{"formula": "rhombohedral Na4Np3VS8", "sg": "R-3m, rhombohedral", "xc": "DFT (r2SCAN)", "V–S nearest-neighbor distance [Å]": 2.66, "Np–S nearest-neighbor distance [Å]": 2.76, "Na–S nearest-neighbor distance [Å]": 2.88}
{"formula": "β-CrO(OH)", "sg": "Pmn21, orthorhombic", "xc": "r2SCAN+U", "effective mass of holes in the b direction [mₑ]": 3.3, "hole effective mass along [001] [mₑ]": 4.4, "a-axis hole effective mass [mₑ]": 5.6}